RPBE//rev-vdW-DF2 predicts that CH₃CCH* -> CH₃CC* + H* on δ-Ni₂Si(100) with Ni termination, in the b < a < c setting has an activation barrier from the adsorbed reactant of 1.02 eV and an energy of the transition state relative to the gas-phase reactant of -0.10 eV.
RPBE//rev-vdW-DF2 predicts that the reaction SiH3Cl* → SiH3* + Cl* on Ni/Si-terminated NiSi(111) precovered with 2.6 Si per nm² (1.16 nm² cell) (remark: the path may rise further; only an estimate, as no saddle converged; the reactant is unbound in this method, so this means little) has an activation barrier from the adsorbed reactant of 0.79 eV.
rev-vdW-DF2 predicts that CCCCC(a) → CCCC(a) + C(a) on the rhodium (211) surface (remark: this method missed its lab check) has an activation barrier from the adsorbed reactant of 1.12 eV.
RPBE//rev-vdW-DF2 predicts that the splitting of SiH₃N(CH₃)₂* into N(CH₃)₂* and SiH₃* on the NiSi₂(111) surface with silicon as the outermost layer (remark: only an estimate, as no saddle converged; the reactant is unbound in this method, so this means little) has an activation barrier from the adsorbed reactant of 0.40 eV.
optB88-vdW//rev-vdW-DF2 gives the reaction CH2NC(CH3)NC* → CHNC(CH3)NC* + H* on Ru(10-15) (remark: the same calculation in rev-vdW-DF2 missed its lab check) an activation barrier from the adsorbed reactant of 0.70 eV.
r2SCAN+rVV10//rev-vdW-DF2 predicts that the transfer of one bromine atom from adsorbed Al(N(CH₃)₂)Br₂ to the Al/Sc-terminated Al₃Sc(111) surface leaving adsorbed Al(N(CH₃)₂)Br (remark: the same calculation in rev-vdW-DF2 missed its lab check) has an activation barrier from the adsorbed reactant of 0.11 eV and an energy of the transition state relative to the gas-phase reactant of -2.05 eV.
optB88-vdW//rev-vdW-DF2 predicts that the dissociation Al(C₂H₅)(acac)* → Al(C₂H₅)* + acac* on the Al/Rh-terminated RhAl(110) surface (acac: acetylacetonate) (remark: the same calculation in rev-vdW-DF2 missed its lab check; the surface itself rearranges; DFT didn't follow the whole path) has an activation barrier from the adsorbed reactant of 1.10 eV.
optB88-vdW//rev-vdW-DF2 gives the elementary step CNH₂* + * → CNH* + H* on Ir(111) (remark: the same calculation in rev-vdW-DF2 missed its lab check) an activation barrier from the adsorbed reactant of 1.45 eV.
rev-vdW-DF2 predicts that the reaction MoO2(acac)2* → MoO2(CH3C(O)CC(CH3)O)(acac)* + H* on Mo(110) precovered with 11.4 Si per nm² (1.75 nm² cell, acac: acetylacetonate) (remark: this method missed its lab check on clean surfaces' barriers; the barrier may be too high, as the path starts above the reactants' lowest state) has an activation barrier from the adsorbed reactant of 1.67 eV and an energy of the transition state relative to the gas-phase reactant of -1.47 eV.
RPBE//rev-vdW-DF2 gives the reaction Ti(CH3CH(CH3)O)* → Ti(CH3C(CH3)O)* + H* on Al-terminated γ-TiAl(110) (remark: the barrier may be too low, as DFT didn't follow the whole path) an activation barrier from the adsorbed reactant of 0.91 eV.
RPBE//rev-vdW-DF2 gives the surface reaction NO(ads) → N(ads) + O(ads) on Al-terminated θ-CuAl₂(001) (remark: the saddle has no imaginary mode on a rigid slab; the surface itself rearranges) an activation barrier from the adsorbed reactant of 0.23 eV.
rev-vdW-DF2 predicts that CH₂NH₂(ads) → CHNH₂(ads) + H(ads) on TiSi(210) (Si termination, b < c < a setting) (remark: this method missed its lab check) has an activation barrier from the adsorbed reactant of 0.80 eV.
r2SCAN+rVV10//rev-vdW-DF2 predicts that the reaction Ta((CH3)3CN)(N(CH3)2)(NH2)* → Ta((CH3)3CN)(N(CH3)2)* + NH2* on N-terminated ε-TaN(10-11) (remark: the same calculation in rev-vdW-DF2 missed its lab check) has an activation barrier from the adsorbed reactant of 1.04 eV.
RPBE//rev-vdW-DF2 predicts that the reaction CH3CH(CH3)OH* → CH3CH(CH3)O* + H* on Cu(111) (remark: the reactant is unbound in this method, so this means little) has an activation barrier from the adsorbed reactant of 1.33 eV.
r2SCAN+rVV10//rev-vdW-DF2 gives the reaction Ir(EtCp)(cod)* → Ir(EtCp)* + cod* on Si-terminated IrSi(011) (axes b < a < c) (cod: 1,5-cyclooctadiene) (remark: the same calculation in rev-vdW-DF2 missed its lab check; the path may rise further; the barrier may be far too high, as the path may not begin at the reactant's lowest pose; only an estimate, as no saddle converged) an activation barrier from the adsorbed reactant of 0.65 eV and an energy of the transition state relative to the gas-phase reactant of -1.00 eV.
RPBE//rev-vdW-DF2 gives the dissociation of adsorbed CH₃NCH₂ into adsorbed CH₃NCH and H on the Al/Ni-terminated NiAl(110) surface an activation barrier from the adsorbed reactant of 0.52 eV and an energy of the transition state relative to the gas-phase reactant of 0.36 eV.
r2SCAN+rVV10//rev-vdW-DF2 gives the reaction MoNF4* → MoNF3* + F* on Mo/N-terminated β-Mo2N(001) (remark: the same calculation in rev-vdW-DF2 missed its lab check; the barrier may be too low, as DFT didn't follow the whole path) an activation barrier from the adsorbed reactant of 0.33 eV.
optB88-vdW//rev-vdW-DF2 gives the reaction SiBr* → Br* + Si* on Mo/Si-terminated tetragonal MoSi2(110) (remark: the same calculation in rev-vdW-DF2 missed its lab check) an activation barrier from the adsorbed reactant of 0.02 eV.
rev-vdW-DF2 predicts that the loss of the N(CH₃)₂ ligand from Al(N(CH₃)₂)F₂* to form AlF₂* and N(CH₃)₂* on the Al-terminated (100) surface of RuAl (remark: this method missed its lab check) has an activation barrier from the adsorbed reactant of 1.34 eV and an energy of the transition state relative to the gas-phase reactant of -1.62 eV.
r2SCAN+rVV10//rev-vdW-DF2 gives cleavage of hydrogen from surface-bound CH₃C(C)CH₂, with CH₃C(C)CH and H both staying adsorbed, on Al₃Ti(110) terminated by aluminum (remark: the same calculation in rev-vdW-DF2 missed its lab check) an activation barrier from the adsorbed reactant of 1.31 eV.
RPBE//rev-vdW-DF2 gives the dissociation of adsorbed Al(CH₃)F₂ into adsorbed Al(CH₃)F and F on the Al/Co-terminated CoAl(110) surface an activation barrier from the adsorbed reactant of 0.65 eV and an energy of the transition state relative to the gas-phase reactant of -0.30 eV.
r2SCAN+rVV10//rev-vdW-DF2 predicts that the dissociation of adsorbed TiCl₃ into adsorbed TiCl₂ and adsorbed Cl on the Si-terminated (021) surface of C49-TiSi₂ (indexed with a < c < b) (remark: the same calculation in rev-vdW-DF2 missed its lab check; the surface itself rearranges) has an activation barrier from the adsorbed reactant of 0.53 eV.
rev-vdW-DF2 predicts that the dissociation of adsorbed cyclo[C(CH₂CH₃)(SiH₃)CHCHCHCH] into adsorbed EtCp and SiH₃ on the Ru/Si-terminated (110) surface of CsCl-type RuSi (remark: this method missed its lab check; it probably has a faster way to split) has an activation barrier from the adsorbed reactant of 1.17 eV and an energy of the transition state relative to the gas-phase reactant of -1.32 eV.
optB88-vdW//rev-vdW-DF2 gives cleavage of oxygen from surface-bound MoO₂I, with MoOI and O both staying adsorbed, on Mo₃Si(110) terminated by silicon (remark: the same calculation in rev-vdW-DF2 missed its lab check) an activation barrier from the adsorbed reactant of 0.80 eV.